Simulation summary

At the PBEsol level, SrIrO3 (space group Imma, no. 74) shows an average DOS within approximately ±0.2 eV of the Fermi level of 0.723 states/eV per atom.